Simulation summary

With transition-state theory with Eckart tunneling on r²SCAN-D4//ωB97X-D3(BJ), we obtain for the gas-phase protolysis Ru(EtCp)(dmpd) + HI → Ru(dmpd)I + EtCpH (EtCpH: 1-ethylcyclopentadiene, dmpd: 2,4-dimethylpentadienyl) (remark: the same calculation in ωB97M-V missed its lab check on rates; a structure keeps a stray imaginary mode; a lower saddle may exist) a log10 of the rate constant in cm³ molecule⁻¹ s⁻¹ (100 °C, high-pressure limit) of -32.2, a log10 of the rate constant in cm³ molecule⁻¹ s⁻¹ (200 °C, high-pressure limit) of -28.2, a log10 of the rate constant in cm³ molecule⁻¹ s⁻¹ (300 °C, high-pressure limit) of -25.6 and a log10 of the rate constant in cm³ molecule⁻¹ s⁻¹ (400 °C, high-pressure limit) of -23.7.
With transition-state theory with Eckart tunneling on PBE0-D3(BJ)//ωB97X-D3(BJ), we obtain for the gas-phase protolysis CoCl2 + HCOOH → Co(HCOO)Cl + HCl (remark: the same calculation in ωB97M-V missed its lab check on rates; overstated, as the saddle lies below the reactants) a log10 of the rate constant in cm³ molecule⁻¹ s⁻¹ (100 °C, high-pressure limit) of -10.8, a log10 of the rate constant in cm³ molecule⁻¹ s⁻¹ (200 °C, high-pressure limit) of -11.0, a log10 of the rate constant in cm³ molecule⁻¹ s⁻¹ (300 °C, high-pressure limit) of -11.3 and a log10 of the rate constant in cm³ molecule⁻¹ s⁻¹ (400 °C, high-pressure limit) of -11.5.
Calculations on the gas-phase oxidative addition Rh(C2H4)Cp + HF → RhH(C2H4)CpF with transition-state theory with Eckart tunneling on PBE0-D3(BJ)//ωB97X-D3(BJ) (remark: the same calculation in ωB97M-V missed its lab check on rates; may be far slower at low pressure) yield a log10 of the rate constant in cm³ molecule⁻¹ s⁻¹ (100 °C, high-pressure limit) of -15.9, a log10 of the rate constant in cm³ molecule⁻¹ s⁻¹ (200 °C, high-pressure limit) of -15.4, a log10 of the rate constant in cm³ molecule⁻¹ s⁻¹ (300 °C, high-pressure limit) of -14.9 and a log10 of the rate constant in cm³ molecule⁻¹ s⁻¹ (400 °C, high-pressure limit) of -14.6.
Calculations on the gas-phase abstraction Ga(C2H5)3 + CF3 → Ga(CH3CH)(C2H5)2 + CHF3 with transition-state theory with Eckart tunneling on r²SCAN-D4//ωB97X-D3(BJ) yield a log10 of the rate constant in cm³ molecule⁻¹ s⁻¹ (100 °C, high-pressure limit) of -14.6, a log10 of the rate constant in cm³ molecule⁻¹ s⁻¹ (200 °C, high-pressure limit) of -14.5, a log10 of the rate constant in cm³ molecule⁻¹ s⁻¹ (300 °C, high-pressure limit) of -14.4 and a log10 of the rate constant in cm³ molecule⁻¹ s⁻¹ (400 °C, high-pressure limit) of -14.2.
With transition-state theory with Eckart tunneling on PBE0-D3(BJ)//ωB97X-D3(BJ), we obtain for the gas-phase conversion of Sb(N(CH$_{3}$)$_{2}$)3 to Sb(N(CH$_{3}$)$_{2}$)2(SiH$_{3}$) by SiH$_{4}$ with elimination of HN(CH$_{3}$)$_{2}$ (remark: not checked against measurements) a log10 of the rate constant in cm³ molecule⁻¹ s⁻¹ (100 °C, high-pressure limit) of -26.6, a log10 of the rate constant in cm³ molecule⁻¹ s⁻¹ (200 °C, high-pressure limit) of -23.7, a log10 of the rate constant in cm³ molecule⁻¹ s⁻¹ (300 °C, high-pressure limit) of -21.7 and a log10 of the rate constant in cm³ molecule⁻¹ s⁻¹ (400 °C, high-pressure limit) of -20.3.
With transition-state theory with Eckart tunneling on PBE0-D3(BJ)//ωB97X-D3(BJ), we obtain for the vapor-phase conversion of TiI4 and Ga(CH3)3 into Ti(CH3)I3 and Ga(CH3)2I by exchange of ligands (remark: not checked against measurements) a log10 of the rate constant in cm³ molecule⁻¹ s⁻¹ (100 °C, high-pressure limit) of -17.0, a log10 of the rate constant in cm³ molecule⁻¹ s⁻¹ (200 °C, high-pressure limit) of -16.5, a log10 of the rate constant in cm³ molecule⁻¹ s⁻¹ (300 °C, high-pressure limit) of -16.2 and a log10 of the rate constant in cm³ molecule⁻¹ s⁻¹ (400 °C, high-pressure limit) of -15.9.
With transition-state theory with Eckart tunneling on PBE0-D3(BJ)//ωB97X-D3(BJ), we obtain for the gas-phase protolysis Ru(C2H5)Cp(CO)2 + HBr → RuCpBr(CO)2 + C2H6 (remark: the same calculation in ωB97M-V missed its lab check on rates) a log10 of the rate constant in cm³ molecule⁻¹ s⁻¹ (100 °C, high-pressure limit) of -21.5, a log10 of the rate constant in cm³ molecule⁻¹ s⁻¹ (200 °C, high-pressure limit) of -19.9, a log10 of the rate constant in cm³ molecule⁻¹ s⁻¹ (300 °C, high-pressure limit) of -18.8 and a log10 of the rate constant in cm³ molecule⁻¹ s⁻¹ (400 °C, high-pressure limit) of -18.0.
Calculations on WO$_{2}$Cl$_{2}$ + BBr$_{3}$ → WO$_{2}$BrCl + BBr$_{2}$Cl (gas-phase ligand exchange) with transition-state theory with Eckart tunneling on CCSD(T)//ωB97X-D3(BJ) (remark: not checked against measurements; its basis overbinds saddles with such heavy atoms, so the barrier is probably too low) yield a log10 of the rate constant in cm³ molecule⁻¹ s⁻¹ (100 °C, high-pressure limit) of -19.2, a log10 of the rate constant in cm³ molecule⁻¹ s⁻¹ (200 °C, high-pressure limit) of -18.4, a log10 of the rate constant in cm³ molecule⁻¹ s⁻¹ (300 °C, high-pressure limit) of -17.9 and a log10 of the rate constant in cm³ molecule⁻¹ s⁻¹ (400 °C, high-pressure limit) of -17.5.
With transition-state theory with Eckart tunneling on r²SCAN-D4//ωB97X-D3(BJ), we obtain for the gas-phase protolysis Ti(N(CH3)2)2Cl2 + CH3OH → Ti(N(CH3)2)(CH3O)Cl2 + HN(CH3)2 (remark: the same calculation in ωB97M-V missed its lab check on rates; overstated, as the saddle lies below the reactants) a log10 of the rate constant in cm³ molecule⁻¹ s⁻¹ (100 °C, high-pressure limit) of -14.0, a log10 of the rate constant in cm³ molecule⁻¹ s⁻¹ (200 °C, high-pressure limit) of -14.3, a log10 of the rate constant in cm³ molecule⁻¹ s⁻¹ (300 °C, high-pressure limit) of -14.4 and a log10 of the rate constant in cm³ molecule⁻¹ s⁻¹ (400 °C, high-pressure limit) of -14.4.
With transition-state theory with Eckart tunneling on PW6B95-D3(BJ)//ωB97X-D3(BJ), we obtain for the gas-phase protolysis Ru(EtCp)(dmpd) + HCOOH → Ru(HCOO)(dmpd) + EtCpH (EtCpH: 1-ethylcyclopentadiene, dmpd: 2,4-dimethylpentadienyl) (remark: the same calculation in ωB97M-V missed its lab check on rates) a log10 of the rate constant in cm³ molecule⁻¹ s⁻¹ (100 °C, high-pressure limit) of -36.1, a log10 of the rate constant in cm³ molecule⁻¹ s⁻¹ (200 °C, high-pressure limit) of -31.6, a log10 of the rate constant in cm³ molecule⁻¹ s⁻¹ (300 °C, high-pressure limit) of -28.6 and a log10 of the rate constant in cm³ molecule⁻¹ s⁻¹ (400 °C, high-pressure limit) of -26.5.
Calculations on the gas-phase formation of BBr$_{2}$N(CH$_{3}$)$_{2}$ and HBr from BBr$_{3}$ and HN(CH$_{3}$)$_{2}$ by protonolysis with transition-state theory with Eckart tunneling on PBE0-D3(BJ)//ωB97X-D3(BJ) (remark: the same calculation in ωB97M-V missed its lab check on rates; overstated, as the saddle lies below the reactants) yield a log10 of the rate constant in cm³ molecule⁻¹ s⁻¹ (100 °C, high-pressure limit) of -10.6, a log10 of the rate constant in cm³ molecule⁻¹ s⁻¹ (200 °C, high-pressure limit) of -11.5, a log10 of the rate constant in cm³ molecule⁻¹ s⁻¹ (300 °C, high-pressure limit) of -12.1 and a log10 of the rate constant in cm³ molecule⁻¹ s⁻¹ (400 °C, high-pressure limit) of -12.4.
With transition-state theory with Eckart tunneling on PW6B95-D3(BJ)//ωB97X-D3(BJ), we obtain for the gas-phase formation of Ti(PH$_{2}$)F$_{3}$ and HF from TiF$_{4}$ and PH$_{3}$ by protonolysis (remark: the same calculation in ωB97M-V missed its lab check on rates) a log10 of the rate constant in cm³ molecule⁻¹ s⁻¹ (100 °C, high-pressure limit) of -35.5, a log10 of the rate constant in cm³ molecule⁻¹ s⁻¹ (200 °C, high-pressure limit) of -30.7, a log10 of the rate constant in cm³ molecule⁻¹ s⁻¹ (300 °C, high-pressure limit) of -27.5 and a log10 of the rate constant in cm³ molecule⁻¹ s⁻¹ (400 °C, high-pressure limit) of -25.3.